First-principles data

According to r2SCAN+rVV10, FeIrGa in C2/m, monoclinic has a net magnetic moment of 1.03 μB per atom. According to r2SCAN+U+rVV10, HoCoFeCl$_{7}$ in P$\bar{1}$, triclinic has a volume of 22.2 Å³ per atom. At the r²SCAN level, Sc$_{2}$TiSi in P4/nmm, tetragonal shows a density of 3.40 g/cm³, an energy above competing phases of 50 meV/atom, a cohesive energy of 4.86 eV/atom and a states at Fermi level of 0.74 per eV per atom. According to r2SCAN+U, BaCu2O3 in Pnma has an energy above competing phases of 25 meV/atom.